First-principles data

1. calcium fluorotitanate (010) surface in C2/m, monoclinic, 11.6 Å thick: HISS computed band gap 7.07 eV
2. Sc5In2Al (100) surface in I4/mmm, tetragonal, 6.7 Å thick: r²SCAN computed band gap 0.00 eV
3. PtGeSb (001) surface in P21/c, monoclinic, 11.7 Å thick: HSE06 computed band gap 0.00 eV
4. ScZrNi4Ga2 in Amm2, orthorhombic: PBEsol computed band gap 0.00 eV
5. Ir6Al2B (111) surface in Fm-3m, cubic, 18.1 Å thick: rMS-RPBEl computed band gap 0.00 eV
6. Ta3Nb8 in C2/m, monoclinic: PBEsol computed band gap 0.00 eV
7. Mo3IrPt2 (001) surface in P2/m, monoclinic, 13.3 Å thick: HSE06 computed band gap 0.00 eV
8. K3F2Br (010) surface in Immm, orthorhombic, 13.1 Å thick: HSE12 computed band gap 5.20 eV
9. CaLa2P, (11-20)-oriented slab, ca. 8 Å thick, in the ordered crystal's own setting, outermost Ca sites occupied by Mg: HSE06 computed band gap 0.00 eV
10. PoGa2Se4 (100) surface in I4/m, tetragonal, 11.3 Å thick: HSE06 computed band gap 1.83 eV
11. Cu2VS4 in P-42m, tetragonal, 2D sheet, number of layers: 2: HSE06+D3(BJ) computed band gap 0.00 eV
12. KRhSe2 (10-10) surface in P-3m1, trigonal, 6.6 Å thick: PBEsol computed band gap 0.18 eV
13. Zr2TiGa2 (100) surface in P4/mbm, tetragonal, 7.0 Å thick: HSE06 computed band gap 0.00 eV
14. SrHN in Pnma, orthorhombic: HSE06 computed band gap 3.21 eV
15. Ru4FeGa5 in P4/mmm, tetragonal: HSE03 computed band gap 0.00 eV
16. Mn5B2Ge in I4/mcm: SCAN+rVV10 computed band gap 0.00 eV